Computed values

Calculations on a Si atom (in ClH2Si; bonded to 2 H and Cl, and to O of the surface) of the adsorbed product of the step O-SiMe3* + SiH2Cl2 → O-SiH2Cl* + SiMe3Cl (earlier: SiMe3(NMe2) binds at O-H and loses NMe2 as HNMe2) on α-cristobalite SiO₂ (101) with silanol number αOH = 4.9 nm⁻² (single silanols) (adsorbed at an areal density of 0.61/nm²) with r2SCAN ΔSCF on r2SCAN+rVV10 geometries (remark: its lab check passed, but had no case like this; the product may have lower forms) yield a Si 2p3/2 BE (vs. E_vac of the adsorbate-free surface, one-point calibration to experiment) of 108.30 eV, a Si 2p3/2 CLS relative to the substrate component of -0.35 eV, an initial-state term of ΔEB(Si 2p3/2) relative to the substrate line of -0.29 eV and a final-state term of ΔEB(Si 2p3/2) relative to the substrate peak of -0.06 eV.
With RPBE ΔSCF on r2SCAN+rVV10 geometries, we obtain for a surface Si atom (bonded to 4 Ni and Si, and to Pt of the adsorbate; 0.3 Å above the adsorbate-free surface's top heavy atom) beside reacted Pt(MeCp)Me3 (split into C8H13Pt (on Si) and CH3 (on Si)) on NiSi(010) (clean surface, Pnma indexing, b = shortest axis) (adsorbed at an areal density of 0.89/nm²) (remark: its lab check passed, but had no case like this; the thin slab distorts; the surface is metastable, as it has a lower form; other products may be lower) a Si 2p3/2 core-electron binding energy (CEBE) from EF on a scale anchored to one measured line of 99.49 eV and a Si 2p3/2 CLS relative to the substrate component of -0.19 eV.
Calculations on a surface Si atom (bonded to 3 Si, and to N of the adsorbate; 0.3 Å below the adsorbate-free surface's top heavy atom) beside intact adsorbed trisilylamine on bare Si(100) in the p(2×2) buckled-dimer reconstruction (adsorbed at an areal density of 0.85/nm²) with HSE06 ΔSCF on r2SCAN+rVV10 geometries (remark: its lab check passed, but had no case like this; at best metastable, as a reacted form is lower) yield a Si 2p3/2 BE (vs. E_vac of the adsorbate-free surface, one-point calibration to experiment) of 105.18 eV and a Si 2p3/2 CLS relative to the substrate component of 0.88 eV.
With r2SCAN ΔSCF on r2SCAN+rVV10 geometries, we obtain for a surface Si atom (bonded to 3 N, and to Cl of the adsorbate; 0.3 Å below the adsorbate-free surface's top heavy atom) beside intact adsorbed AlMe2Cl on bare β-Si3N4(0001) (coverage 0.67 per nm²) (remark: its lab check passed, but had no case like this; the surface is metastable, as it has a lower form; at best metastable, as a reacted form is lower) a Si 2p3/2 BE (vs. E_vac of the adsorbate-free surface, one-point calibration to experiment) of 108.20 eV, a Si 2p3/2 CLS relative to the substrate component of 1.39 eV, an initial-state term of ΔEB(Si 2p3/2) relative to the substrate line of 1.42 eV and a final-state term of ΔEB(Si 2p3/2) relative to the substrate peak of -0.03 eV.
With PBEsol ΔSCF on r2SCAN+rVV10 geometries, we obtain for a surface Si atom (bonded to 3 Co and 3 Si, and to C of the adsorbate; level with the adsorbate-free surface's top heavy atom) beside reacted ZnMe2 (split into CH3Zn (on Co) and CH3 (on Si)) on (111)-oriented CoSi₂ with a bare surface ending in the atomic planes Si, Co, Si (adsorbed at an areal density of 0.91/nm²) (remark: its lab check passed, but had no case like this; other products may be lower) a Si 2p3/2 core-electron binding energy (CEBE) from EF on a scale anchored to one measured line of 99.17 eV and a Si 2p3/2 CLS relative to the substrate component of -0.41 eV.